Simulation summary

Within hybrid DFT (HSE06), interstitial F in rutile SnO2 (P42/mnm) (in the lowest form on its migration path) (remark: a rival form or path lies close; not checked against measurements) is found to have a relaxation volume in charge state +1 with the Fermi level at the valence band maximum of 6.7 Å3 and a relaxation volume of the defect with charge +1, electron chemical potential at the CBM of 15.5 Å3.

substoichiometric polar Pca2_1 HfO₂ with uncompensated oxygen vacancies occupying 1.56% of the O sublattice (single-domain (111)-oriented film, +2% biaxial strain, Hf₃₂O₆₃ supercell, axis 1 along the long axis, axis 3 along the polarization referenced to fluorite) was studied in r2SCAN+rVV10 (remark: not checked against measurements), where its elastic stiffness C44 equals 92 GPa, its elastic stiffness C55 equals 79 GPa and its elastic stiffness C66 equals 124 GPa.

Within HSE06 on r2SCAN geometries, an O atom (bonded to 2 In and 1 Ga; 2.47 Å from the defect) at interstitial H (charge -1; as H on metal; nearest metals In at 1.9 Å, In at 2.0 Å, Ga at 2.8 Å, Ga at 3.0 Å and In at 3.5 Å) in a-InGaZnO (In:Ga:Zn = 3:2:1) (remark: such values missed their lab check; a learned potential made the glass; the structure isn't a minimum in HSE06; usually not the lowest form at this charge) is found to have a C_Q(¹⁷O) of 5.46 MHz.

A Ga atom (bonded to 4 O; 3.49 Å from the defect) at interstitial H (charge -1; as H on metal; nearest metals Zn at 1.6 Å, Ga at 2.6 Å, Zn at 2.6 Å, Zn at 3.0 Å and Ga at 3.1 Å) in amorphous Ga-Zn oxide (Ga:Zn = 1:1) was studied in DFT (r2SCAN) (remark: not checked against measurements; a learned potential made the glass; usually not the lowest form at this charge; without the cell's charged background, about 0.2 eV higher per unit of positive charge; with the core hole its sign may differ), where its Ga 1s XPS binding energy shift (initial-state approximation) referenced to the mean of all Ga sites in the defect-free film equals -0.11 eV and its initial-state chemical shift of the Ga 1s XPS binding energy from the same atom's defect-free value equals -0.13 eV.

Within RPBE//r2SCAN+rVV10, the reaction O-H* + O-Hf(C5H5)(NMe2)2* → (O)2Hf(C5H5)(NMe2)* + HNMe2 (later ligand exchange; following O-H* + HfCp(NMe2)3 → O-Hf(C5H5)(NMe2)2* + HNMe2; the grafted Hf is bonded to two O of the surface) on hydroxylated m-ZrO₂(1̄11) with 4.5 bridging OH groups per nm² (1.33 nm² supercell) (remark: r2SCAN+rVV10 missed its lab check on barriers) is found to have an activation energy barrier (Ea) of 0.49 eV, an Eb,rev referenced to the adsorbed products of 0.63 eV and an overall activation energy, largest rise from any state to a later one, with desorption included of 0.49 eV.

As_P at the (111) CTB in boron monophosphide (F4̄3m) (twinned by rotation, not reflection, net charge 0) was studied in r2SCAN (VASP), where its d_min(As–B) at the site closest to the fault plane equals 2.041 Å, its As off-site displacement (site nearest the fault plane) equals 0.00 Å, its Bader charge on As in the bulk-like region far from the fault equals -0.2 e, its shortest nearest-neighbour distance d(As–B) at a site remote from the fault equals 2.038 Å, its off-center displacement of As far from the fault equals 0.00 Å and its relaxation volume Ω_rel in the bulk-like region distant from the fault equals 3.8 Å3.

cation–anion codoped Pca2₁ Hf₀.₅Zr₀.₅O₂ (Nb on 6.25% of cation sites, N on 3.12% of anion sites) (at zero stress, one Hf₁₅Zr₁₅Nb₂O₆₂N₂ SQS realization, spatially uniform switching, roles of polar and spacer layers exchanged) was studied in r2SCAN+rVV10 (remark: not checked against measurements), where its E_reversed − E_initial (dopants fixed in place) equals 2.0 meV per formula unit and its c-axis spontaneous polarization, half the polarization change on switching equals 54.7 μC/cm².

Sc on C's site in C (Fd-3m) (charge -1, no free-carrier scattering) was studied in r2SCAN + T-matrix and Boltzmann transport (remark: this method missed its lab check on dopants that give free carriers; may not be converged in the phonon mesh), where its defect concentration at which κ_latt(300 K) is 10% below its defect-free value equals 1.3e+18 per cm³ and its defect concentration at which κ_latt(300 K) is 50% below its defect-free value equals 1.7e+19 per cm³.

The etch step (*O)Si(OH)3 + HF(g) → *OH + SiF(OH)3(g) (HF breaking the last Si-O back bond; once the site has reacted with 2 H2O) on SiO₂ (amorphous, OH surface density 4.1/nm²) (Si site, reactant r(Si-O) = 1.61, 1.61, 1.63, 1.65 Å, rupture of the 1.63 Å bond, A_cell = 1.45 nm²) was studied in r2SCAN+rVV10 (remark: one patch of a glass that a learned potential made; one site of one small amorphous model; the surface is metastable, as it has a lower form), where its vacuum-referenced highest occupied eigenvalue of the slab prior to the step equals -8.03 eV, its vacuum-aligned LUMO level of the starting slab equals -1.81 eV, its highest occupied eigenvalue of the reacted slab, referenced to the vacuum level, with no gas-phase products present equals -7.97 eV and its lowest unoccupied eigenvalue of the reacted slab, referenced to the vacuum level, with no gas-phase products present equals -1.53 eV.

Within DD-PBE0 on r2SCAN geometries, a single interstitial Na atom in a-CaMgSi₂O₆ (EF = (E_VBM + E_CBM)/2) (remark: not checked against measurements; a learned potential made the glass) is found to have a thermodynamically stable charge state of 1 e.

Within PBE0-D3(BJ)//ωB97X-D3(BJ), gas-phase protolytic ligand exchange between TaF₅ and HN(CH₃)₂ forming Ta(N(CH₃)₂)F₄ and HF (remark: the same calculation in ωB97M-V missed its lab check on transition metals' reaction enthalpies) is found to have a reaction enthalpy ΔHr (298 K) of 45.3 kJ/mol.

Within r2SCAN-D4//ωB97X-D3(BJ), the gas-phase dissociative ionization e⁻ + InMe(OiPr) → InMe + OiPr⁺ (rearranged) + 2 e⁻ (remark: not checked against measurements) is found to have a 0 K thermochemical threshold energy of 7.68 eV.

Within rev-vdW-DF2, B adsorbed on Si-terminated CoSi₂(111) (most favorable site, 2.0 B atoms nm⁻²) is found to have a largest shift in a host atom's position of 0.27 Å and a host-lattice distortion energy E_dist of 0.65 eV.

Within ωB97X-D3(BJ), gaseous Rh(acac)(C2H4)⁻ (doublet, anion of: (acetylacetonato)(ethylene)rhodium) is found to have a net Hirshfeld charge on the Rh atom of 0.16 e, a Hirshfeld charge on the acac ligand of -0.63 e, a Hirshfeld charge of the ethene ligand of -0.53 e, a net Hirshfeld spin population at the Rh site of 0.93, a Hirshfeld spin population on the acetylacetonato ligand of 0.03 and a Hirshfeld spin population on the ethylene ligand of 0.05.

the gas-phase reaction BiH2(NCO) → BiH + HNCO was studied in ωB97M-V//PBE0-D3(BJ) (remark: not checked against measurements; spin-orbit coupling is treated only roughly), where its ΔrH(298 K) equals 18.9 kJ/mol, its Gibbs free energy of reaction at 298 K and 1 bar equals -18 kJ/mol, its Gibbs free energy of reaction at 500 K and 1 bar equals -44 kJ/mol and its Gibbs free energy of reaction at 700 K and 1 bar equals -70 kJ/mol.

Within r2SCAN ΔSCF on r2SCAN+rVV10 geometries, an N atom (bonded to 2 H and C, and to Ru of the surface; donating an H bond to O) of intact adsorbed BuNH2 on Ru(0001), with a quarter layer of O in hcp hollows (2×2) (coverage 0.99 per nm²) (remark: its lab check passed, but had no case like this) is found to have a N 1s BE (vs. EF, one-point calibration to experiment) of 399.59 eV.